Calculated properties

* InGa2AlO6 (Cm): GGA-PBEsol a-axis lattice constant 12.41 Å, lattice parameter b 3.095 Å, c-axis lattice parameter 5.918 Å
* WMo2ReS8, Nb substituting for Mo (site 2 of 2) in a sheet, 16.7% Nb: GFN1-xTB (tight binding) average DOS within approximately ±0.4 eV of the Fermi level 0.150 states/eV per atom
* CoNiB₂(100) slab (Pmn2₁), 8.9 Å thin film: LDA (remark: doubtful: it includes the strain energy of another functional's geometry) surface energy γ 3.40 J m⁻²
* rock-salt SnSe (Fm-3m), (110) surface, 6.4 Å film: GGA-PBE (remark: doubtful: it includes the strain energy of another functional's geometry) surface energy γ 0.51 J m⁻²
* VW₂CN₂ (Amm2): GGA-PBEsol heat of formation -0.56 eV/atom
* Ge₄SeS₃ (Pm): PET-OMAD-S (machine-learned potential) (remark: doubtful: it includes the strain energy of another functional's geometry) heat of formation -0.28 eV/atom
* CoNiSi2 (Pmc21), (010) surface, 11.6 Å film: GGA-PBE average DOS within approximately ±0.2 eV of the Fermi level 0.513 states/eV per atom
* In₂Al₅(100) slab (C2/m), 13.4 Å thin film: RPBE surface energy γ 0.72 J m⁻²
* CsRbO₆Cl₂ (R3m): PBE+D3 (remark: doubtful: it relaxed to a cell whose proportions differ from the given one's by over 8%) hole effective mass (harmonic mean over directions) 3.402 m0, Voigt–Reuss–Hill shear modulus 10.96 GPa, aggregate Young's modulus Y (VRH) 28.24 GPa, single-crystal elastic constant C11 42.55 GPa, single-crystal elastic constant C12 15.67 GPa, single-crystal elastic constant C13 15.53 GPa
* WMo₄ (C2/m): r2SCAN+SOC average DOS within approximately ±0.4 eV of the Fermi level 0.556 states/eV per atom
* Mg₅ZnO₆ (C2/m), N-on-O substitution (N_O) (next to 6 Mg), 1 out of 12: GGA-PBE (remark: doubtful) calculated width of the largest electronic gap close to E_F 2.543 eV
* SiGe₃ (P4̄m2): LDA bulk modulus K 79 GPa